formula & symmetry & case & method & largest lasting moment of a d shell in the paramagnet [μB] & largest instantaneous moment of a d shell [μB] \\
\hline
Al2 Mn1 Pt3 & P4/mmm, No. 123 & Co substitutional on Pt (next to 8 Al and 4 Pt), on 1 of 12 sublattice sites & PBEsol+DMFT & 3.926 & 4.020 \\
Ba1 K2 Mn1 O8 V2 & P-3m1, No. 164 & neutral vanadium vacancy, 28-site supercell & PBEsol+DMFT & 3.780 & 3.892 \\